amorphous In-Ga-Zn-O (In:Ga:Zn = 1:1:2), O atom (bonded to 2 In and 2 Zn; 3.84 Å from the defect) at an O vacancy (charge 0; the missing O was bonded to 1 In, 1 Ga and 2 Zn; nearest metals Zn at 1.8 Å, In at 1.9 Å, Zn at 1.9 Å, Ga at 2.5 Å and Zn at 3.4 Å) / LAK on r2SCAN geometries (remark: such values missed their lab check; a learned potential made the glass) / quadrupole coupling C_Q of ¹⁷O -1.20 MHz
amorphous GaZnO_x (Ga/Zn = 1/1), O atom (bonded to 1 Ga and 3 Zn; 3.04 Å from the defect) at an O vacancy (charge 0; the missing O was bonded to 1 Ga and 2 Zn; nearest metals Ga at 1.5 Å, Zn at 1.6 Å, Zn at 1.7 Å, Zn at 3.5 Å and Zn at 3.6 Å) / HSE06 on r2SCAN geometries (remark: such values missed their lab check; a learned potential made the glass) / quadrupole coupling C_Q of ¹⁷O -2.74 MHz
amorphous In-Ga-Zn-O (In:Ga:Zn = 5:1:3), O atom (bonded to 3 In and 1 Zn; 2.75 Å from the defect) (the higher in coupling of 2 such) at an O vacancy with one H 2.5 Å away (charge -1; as H on metal; the missing O was bonded to 2 In, 1 Ga and 1 Zn; the metals nearest to the vacant site are In at 1.8 Å, In at 1.9 Å, In at 2.7 Å, In at 3.3 Å and Ga at 3.6 Å) / HSE06 on r2SCAN geometries (remark: such values missed their lab check; a learned potential made the glass; it may ionize in a larger cell; metals trap two of the electrons, and in HSE06 such forms are almost never as stable as charge +1) / quadrupole coupling C_Q of ¹⁷O 1.69 MHz
amorphous InZnO_x (In/Zn = 1/2), O atom (bonded to 2 In and 2 Zn at 1.87 to 2.17 Å), non-defective cell, melt-quench realization 4 / HSE06 on r2SCAN geometries (remark: such values missed their lab check; a learned potential made the glass) / quadrupole coupling C_Q of ¹⁷O 0.93 MHz
amorphous In-Ga-Zn-O (In:Ga:Zn = 4:1:1), O atom (bonded to 4 In; 3.07 Å from the defect) at an O vacancy with one H 4.2 Å away (charge -1; as H on metal; the missing O was bonded to 1 In and 2 Ga; the metals nearest to the vacant site are Zn at 1.7 Å, In at 1.8 Å, In at 2.3 Å, In at 2.4 Å and Ga at 3.5 Å) / HSE06 on r2SCAN geometries (remark: such values missed their lab check; a learned potential made the glass; metals trap two of the electrons, and in HSE06 such forms are almost never as stable as charge +1) / quadrupole coupling C_Q of ¹⁷O -2.03 MHz
amorphous In-Ga-Zn-O (In:Ga:Zn = 1:4:1), O atom (bonded to 1 In and 2 Ga; 2.89 Å from the defect) at an O vacancy holding two H (charge +2; as one H on metal and a hydroxyl; the missing O was bonded to 1 In, 1 Ga and 1 Zn; nearest metals Ga at 2.0 Å, In at 2.2 Å, Zn at 2.2 Å, Ga at 3.2 Å and Ga at 3.8 Å) / r2SCAN meta-GGA (remark: such values missed their lab check; a learned potential made the glass) / quadrupole coupling C_Q of ¹⁷O 4.10 MHz / field-gradient asymmetry η 0.74
amorphous In-Ga-Zn-O (In:Ga:Zn = 2:1:3), O atom (bonded to 1 In and 4 Zn at 1.90 to 2.25 Å), non-defective cell, melt-quench realization 4 / r2SCAN meta-GGA (remark: such values missed their lab check; a learned potential made the glass; the sign means little, as η is near 1) / quadrupole coupling C_Q of ¹⁷O 1.11 MHz / field-gradient asymmetry η 0.98
amorphous In-Ga-Zn-O (In:Ga:Zn = 3:2:1), O atom (bonded to 1 In and 2 Ga; 3.00 Å from the defect) at an O vacancy holding one H (charge +1; as H on metal; the missing O was bonded to 1 In, 1 Ga and 1 Zn; nearest metals Ga at 1.8 Å, In at 2.1 Å, Zn at 2.3 Å, Ga at 3.1 Å and In at 3.7 Å) / LAK on r2SCAN geometries (remark: such values missed their lab check; a learned potential made the glass) / quadrupole coupling C_Q of ¹⁷O 5.10 MHz
amorphous Ga-Zn oxide (Ga:Zn = 5:1), O atom (bonded to 2 Ga and 1 Zn; 2.43 Å from the defect) at an O vacancy with one H 2.2 Å away (charge -1; as H on metal; the missing O was bonded to 2 Ga and 1 Zn; the metals nearest to the vacant site are Ga at 1.4 Å, Ga at 1.6 Å, Zn at 2.4 Å, Ga at 2.7 Å and Zn at 3.1 Å) / HSE06 on r2SCAN geometries (remark: such values missed their lab check; a learned potential made the glass; metals trap two of the electrons) / quadrupole coupling C_Q of ¹⁷O 5.93 MHz
amorphous In-Ga-Zn oxide (In:Ga:Zn = 1:2:1), O atom (bonded to 3 Ga; 3.27 Å from the defect) at an O vacancy (charge +2; the missing O was bonded to 2 In, 1 Ga and 1 Zn; nearest metals Ga at 2.1 Å, In at 2.3 Å, Zn at 2.6 Å, In at 3.1 Å and Zn at 3.3 Å) / HSE06 on r2SCAN geometries (remark: such values missed their lab check; a learned potential made the glass) / quadrupole coupling C_Q of ¹⁷O 5.04 MHz
amorphous GaZnO_x (Ga/Zn = 1/2), O atom (bonded to 1 Ga and 3 Zn; 2.91 Å from the defect) at interstitial H (charge -1; as H on metal; nearest metals Zn at 1.7 Å, Zn at 1.8 Å, Zn at 1.9 Å, Zn at 2.6 Å and Zn at 3.3 Å) / HSE06 on r2SCAN geometries (remark: such values missed their lab check; a learned potential made the glass; usually not the lowest form at this charge) / quadrupole coupling C_Q of ¹⁷O -2.80 MHz
amorphous InZnO_x (In/Zn = 2/1), O atom (bonded to 3 In and 1 Zn; 3.03 Å from the defect) at interstitial H (charge +1; as a hydroxyl; nearest metals In at 2.7 Å, In at 2.8 Å, Zn at 2.8 Å, In at 2.9 Å and In at 3.1 Å) / LAK on r2SCAN geometries (remark: such values missed their lab check; a learned potential made the glass; the sign means little, as η is near 1) / quadrupole coupling C_Q of ¹⁷O -2.42 MHz
amorphous GaZnO_x (Ga/Zn = 2/1), O atom (bonded to 3 Ga and 1 Zn; to 2 Ga and 1 Zn without the defect; 3.73 Å from the defect) at interstitial H (charge -1; as a hydroxyl; nearest metals Ga at 2.4 Å, Zn at 2.5 Å, Zn at 2.6 Å, Zn at 2.6 Å and Ga at 2.7 Å) / HSE06 on r2SCAN geometries (remark: such values missed their lab check; a learned potential made the glass; metals trap two of the electrons; includes a lasting rearrangement of the glass) / quadrupole coupling C_Q of ¹⁷O 3.39 MHz
amorphous In-Ga-Zn-O (In:Ga:Zn = 2:3:1), O atom (bonded to 1 In, 1 Ga and 1 Zn at 1.90 to 2.09 Å), non-defective cell, melt-quench realization 6 / HSE06 on r2SCAN geometries (remark: such values missed their lab check; a learned potential made the glass) / quadrupole coupling C_Q of ¹⁷O 3.89 MHz
amorphous In-Ga-Zn oxide (In:Ga:Zn = 1:3:2), O atom (bonded to 1 In, 1 Ga and 2 Zn; 3.72 Å from the defect) at interstitial H (charge -1; as a hydroxyl; nearest metals Zn at 2.6 Å, Zn at 2.7 Å, Ga at 2.7 Å, In at 2.8 Å and Ga at 2.9 Å) / HSE06 on r2SCAN geometries (remark: such values missed their lab check; a learned potential made the glass; metals trap two of the electrons, and in HSE06 such forms are almost never as stable as charge +1) / quadrupole coupling C_Q of ¹⁷O 4.38 MHz
amorphous In-Ga-Zn oxide (In:Ga:Zn = 3:1:1), O atom (bonded to 2 In and 2 Zn; 2.74 Å from the defect) at an O vacancy with one H 3.4 Å away (charge -1; as H on metal; the missing O was bonded to 2 In, 1 Ga and 1 Zn; the metals nearest to the vacant site are In at 1.9 Å, In at 1.9 Å, In at 2.5 Å, Zn at 2.5 Å and Ga at 3.3 Å) / HSE06 on r2SCAN geometries (remark: such values missed their lab check; a learned potential made the glass; metals trap two of the electrons, and in HSE06 such forms are almost never as stable as charge +1) / quadrupole coupling C_Q of ¹⁷O 2.41 MHz
amorphous In-Ga-Zn-O (In:Ga:Zn = 1:3:6), O atom (bonded to 3 Zn at 1.86 to 1.93 Å), non-defective cell, melt-quench realization 8 / HSE06 on r2SCAN geometries (remark: such values missed their lab check; a learned potential made the glass) / quadrupole coupling C_Q of ¹⁷O 4.42 MHz
amorphous InGaZnO4, O atom (bonded to 1 In, 1 Ga and 1 Zn; 3.58 Å from the defect) at an O vacancy (charge +2; the missing O was bonded to 1 In, 1 Ga and 2 Zn; nearest metals Zn at 1.9 Å, Ga at 2.0 Å, Zn at 2.4 Å, In at 2.5 Å and Ga at 3.2 Å) / LAK on r2SCAN geometries (remark: such values missed their lab check; a learned potential made the glass) / quadrupole coupling C_Q of ¹⁷O 4.84 MHz
amorphous InGaO_x (In/Ga = 2/1), O atom (bonded to 2 In and 1 Ga; 2.53 Å from the defect) at an O vacancy holding one H (charge -1; as H on metal; the missing O was bonded to 2 In and 2 Ga; nearest metals In at 1.9 Å, Ga at 2.1 Å, In at 2.2 Å, Ga at 2.3 Å and Ga at 3.4 Å) / HSE06 on r2SCAN geometries (remark: such values missed their lab check; a learned potential made the glass; it may ionize in a larger cell; metals trap two of the electrons, and in HSE06 such forms are almost never as stable as charge +1; includes a lasting rearrangement of the glass) / quadrupole coupling C_Q of ¹⁷O 5.36 MHz
amorphous In-Ga-Zn-O (In:Ga:Zn = 2:1:2), O atom (bonded to 3 In and 1 Zn at 2.09 to 2.34 Å), non-defective cell, melt-quench realization 5 / HSE06 on r2SCAN geometries (remark: such values missed their lab check; a learned potential made the glass) / quadrupole coupling C_Q of ¹⁷O 2.67 MHz
amorphous InGaO_x (In/Ga = 3/1), O atom (bonded to 3 In; 2.46 Å from the defect) at interstitial H (charge -1; as a hydroxyl; nearest metals In at 2.5 Å, In at 2.5 Å, In at 2.8 Å, In at 3.0 Å and In at 3.3 Å) / LAK on r2SCAN geometries (remark: such values missed their lab check; a learned potential made the glass; it may ionize in a larger cell; metals trap two of the electrons, and in HSE06 such forms are almost never as stable as charge +1; includes a lasting rearrangement of the glass) / quadrupole coupling C_Q of ¹⁷O 5.56 MHz
amorphous InGaO_x (In/Ga = 1/5), O atom (bonded to 1 In and 2 Ga; 3.45 Å from the defect) at an O vacancy holding one H (charge -1; as H on metal; the missing O was bonded to 1 In and 2 Ga; nearest metals Ga at 1.3 Å, Ga at 2.0 Å, In at 2.2 Å, Ga at 3.5 Å and Ga at 3.6 Å) / LAK on r2SCAN geometries (remark: such values missed their lab check; a learned potential made the glass; metals trap two of the electrons, and in HSE06 such forms are almost never as stable as charge +1) / quadrupole coupling C_Q of ¹⁷O 4.27 MHz
amorphous InZnO_x (In/Zn = 5/1), O atom (bonded to 4 In; 2.86 Å from the defect) at interstitial H (charge -1; as a hydroxyl; nearest metals Zn at 2.4 Å, In at 2.6 Å, In at 2.6 Å, In at 2.7 Å and In at 2.9 Å) / HSE06 on r2SCAN geometries (remark: such values missed their lab check; a learned potential made the glass; metals trap two of the electrons, and in HSE06 such forms are almost never as stable as charge +1; includes a lasting rearrangement of the glass) / quadrupole coupling C_Q of ¹⁷O -2.57 MHz
amorphous InGaO_x (In/Ga = 1/1), O atom (bonded to 2 In and 2 Ga; 3.58 Å from the defect) at an O vacancy (charge +2; the missing O was bonded to 2 In and 1 Ga; nearest metals In at 1.9 Å, In at 2.3 Å, Ga at 2.6 Å, Ga at 3.1 Å and In at 3.2 Å) / HSE06 on r2SCAN geometries (remark: such values missed their lab check; a learned potential made the glass) / quadrupole coupling C_Q of ¹⁷O 2.75 MHz
amorphous InGaO_x (In/Ga = 1/2), O atom (bonded to 4 Ga; 3.39 Å from the defect) at an O vacancy (charge 0; the missing O was bonded to 2 In and 1 Ga; nearest metals Ga at 1.6 Å, In at 1.7 Å, In at 2.7 Å, In at 2.9 Å and Ga at 3.4 Å) / HSE06 on r2SCAN geometries (remark: such values missed their lab check; a learned potential made the glass) / quadrupole coupling C_Q of ¹⁷O 2.30 MHz
amorphous GaZnO_x (Ga/Zn = 1/5), O atom (bonded to 4 Zn at 1.87 to 2.13 Å), non-defective cell, melt-quench realization 5 / r2SCAN meta-GGA (remark: such values missed their lab check; a learned potential made the glass) / quadrupole coupling C_Q of ¹⁷O -1.84 MHz / field-gradient asymmetry η 0.41
Ga2O3 with an amorphous structure, O atom (bonded to 3 Ga; 2.82 Å from the defect) at interstitial H (charge -1; as a hydroxyl; nearest metals Ga at 2.4 Å, Ga at 2.5 Å, Ga at 2.6 Å, Ga at 2.6 Å and Ga at 2.9 Å) / LAK on r2SCAN geometries (remark: such values missed their lab check; a learned potential made the glass; metals trap two of the electrons; includes a lasting rearrangement of the glass) / quadrupole coupling C_Q of ¹⁷O 4.95 MHz
amorphous In2O3, O atom (bonded to 4 In at 2.09 to 2.25 Å), defect-free, quenched sample 6 / r2SCAN meta-GGA (remark: such values missed their lab check; a learned potential made the glass) / quadrupole coupling C_Q of ¹⁷O -1.87 MHz / field-gradient asymmetry η 0.37
amorphous InZnO_x (In/Zn = 1/3), O atom (bonded to 4 Zn at 1.90 to 2.02 Å), non-defective cell, melt-quench realization 6 / HSE06 on r2SCAN geometries (remark: such values missed their lab check; a learned potential made the glass) / quadrupole coupling C_Q of ¹⁷O 1.77 MHz
amorphous In-Ga-Zn-O (In:Ga:Zn = 10:1:1), O atom (bonded to 3 In and 1 Zn; 3.71 Å from the defect) at an O vacancy (charge 0; the missing O was bonded to 2 In and 1 Ga; nearest metals Ga at 1.5 Å, In at 1.6 Å, In at 2.3 Å, In at 3.2 Å and In at 3.5 Å) / LAK on r2SCAN geometries (remark: such values missed their lab check; a learned potential made the glass) / quadrupole coupling C_Q of ¹⁷O -4.19 MHz
amorphous In-Ga-Zn-O (In:Ga:Zn = 5:1:6), O atom (bonded to 1 Ga and 2 Zn at 1.79 to 1.97 Å), non-defective cell, melt-quench realization 6 / HSE06 on r2SCAN geometries (remark: such values missed their lab check; a learned potential made the glass) / quadrupole coupling C_Q of ¹⁷O 4.49 MHz